Calculated properties

r²SCAN+rVV10 run on RbMn4AsTe3 (Cmcm, No. 63) finished: net magnetization = 0.00 μ_B/atom
r²SCANh run on Ra2CdWO6 (Fm-3m) finished: net magnetization = 0.00 μ_B/atom
r2SCAN run on Sm2CoCrO6 (P21/c) (remark: 4f moments left out) finished: net magnetization = 0.00 μ_B/atom
r²SCAN+rVV10 run on TlFeTe2 (C2/m, No. 12) finished: net magnetization = 0.00 μ_B/atom
r2SCAN run on CaBi3 (Cmcm, No. 63) finished: net magnetization = 0.00 μ_B/atom
PBE run on MgB2C2 (P-3m1, No. 164) finished: net magnetization = 0.00 μ_B/atom
r2SCAN run on MgOsF6 (R-3, No. 148) finished: net magnetization = 0.25 μ_B/atom
r2SCAN run on ZrTa2ReOs2 (Pmma, No. 51) finished: net magnetization = 0.00 μ_B/atom